Calculations on Zn2SnO4 (P4122) with Si on 12.5% of the Zn sites (3.1×10²¹ cm⁻³) (periodic array of neutral dopants, site beside 4 O, at the undoped r2SCAN lattice, site symmetry 1, no spin-orbit coupling) with DFT-r2SCAN (remark: not checked against measurements; the host is distorted throughout the cell) yield a VBM energy of the doped crystal relative to the pristine VBM, after alignment at the host cores of -0.051 eV, a retained spectral weight at the valence band maximum (VBM) of 62 % and a Si character at the top of the valence band of 0.1 %.

With ωB97M-V/C-PCM//B3LYP-D4, we obtain for the aqueous cleavage of the Si-O bond of SiF-O at a bridgehead of the cage Si(OSiH2O)3SiH (a cluster model of SiO2) by HF (3 additional explicit water molecules, 1 M etchant, associative mechanism) (remark: this method missed its lab check; the change with temperature is unreliable) a base-10 logarithm of the per-bond Eyring rate in s⁻¹ at 80 °C and an etchant concentration of 1 mol L⁻¹ of 1.9.

With r2SCAN on r2SCAN+rVV10 geometries, we obtain for a surface N atom (bonded to 2 Si, and to Si of the adsorbate; 0.2 Å below the adsorbate-free surface's top heavy atom) beside reacted SiH2I2 (split into H2ISi (on N and Si) and I (on Si)) on bare β-Si3N4(0001) (coverage 0.67 per nm²) (remark: the surface is metastable, as it has a lower form; other products may be lower) a N Bader charge (ground state) of -2.30 e and a Bader charge of N with the core hole (hole charge included) of -1.73 e.

With HSE06 on r2SCAN geometries, we obtain for a Ga atom (with a share of the trapped electrons; neighbours O at 1.96, 2.01, 2.02 and 2.11 Å; nearest metal Ga at 2.45 Å; 3.15 Å from the defect) at interstitial H (charge -1; as a hydroxyl; nearest metals Ga at 2.3 Å, Ga at 2.8 Å, Ga at 2.8 Å, Ga at 2.8 Å and Ga at 3.2 Å) in amorphous In-Ga oxide (In:Ga = 1:5) (remark: such values missed their lab check; a learned potential made the glass; the structure isn't a minimum in HSE06; metals trap two of the electrons, and in HSE06 such forms are almost never as stable as charge +1) a ⁷¹Ga quadrupolar coupling constant C_Q of -31.3 MHz and a quadrupole asymmetry parameter η of 0.63.

With DFT-HSE06, we obtain for the complex formed by a Ge substitutional on Y and a Ge substitutional on Y (GeY–GeY) in bixbyite Y₂O₃ (charge -1, spin 1/2, on the Y site with 6 O at a mean 2.28 Å and the Y site with 6 O at a mean 2.28 Å, about C1 symmetry, nucleus: Y with 6 O at 2.22 to 2.32 Å, 3.83 Å from the atom with the most spin) (remark: this charge is never the stable one; the isotropic part lacks core polarization) a ⁸⁹Y HFC principal value (smallest in magnitude) of -9.47 MHz, a ⁸⁹Y principal hyperfine coupling constant (intermediate in magnitude) of -9.56 MHz and a largest-magnitude principal value of the ⁸⁹Y hyperfine tensor of -13.0 MHz.

Calculations on a C atom (bonded to N and 3 C; C-N 1.49 Å, C-C 1.53 Å) of intact adsorbed SiH2(NHtBu)2 on clean NiSi(010) slab (Miller indices referred to the Pnma cell with b shortest) (areal coverage of 0.44 per square nanometer) with PBEsol ΔSCF on r2SCAN+rVV10 geometries (remark: not checked against measurements; the thin slab distorts; the surface is metastable, as it has a lower form) yield a core-level C 1s binding-energy shift (relative to C bonded to N and 3 C in gaseous SiH2(NHtBu)2, after adding the adsorbate-free surface's work function) of -0.20 eV.

With HSE06 on r2SCAN geometries, we obtain for an O atom (bonded to 3 Ga; 2.79 Å from the defect) at an O vacancy (charge +2; the missing O was bonded to 2 Ga and 1 Zn; nearest metals Ga at 1.9 Å, Ga at 2.2 Å, Zn at 2.5 Å, Ga at 3.4 Å and Ga at 3.5 Å) in amorphous Ga-Zn oxide (Ga:Zn = 2:1) (remark: such values missed their lab check; a learned potential made the glass) a C_Q(¹⁷O) of 4.41 MHz.

With DFT-r2SCAN, we obtain for the complex formed by a Si substitutional on In and a missing P atom (SiIn–VP) in zinc-blende InP in F4̄3m, #216 (charge +1, Cs symmetry, local vibrational mode: the 5th highest of 5, in a phonon gap) a fraction of the mode's kinetic energy localized on the defect's Si atom of 0.47, a modal KE fraction (nearby In, maximum of 3 values) of 0.06, a mode kinetic energy fraction on the 2nd-largest contributor of 3 nearby In atoms of 0.06, a fraction of the mode's kinetic energy on a nearby In atom (3rd largest contribution among 3 such atoms) of 0.06, a mode KE fraction on one P at 2.29 Å from defect Si (max. of 3 values) of 0.03 and a fraction of the mode's kinetic energy on a P atom 2.29 Å from the defect's Si atom (2nd largest fraction among 3 such atoms) of 0.03.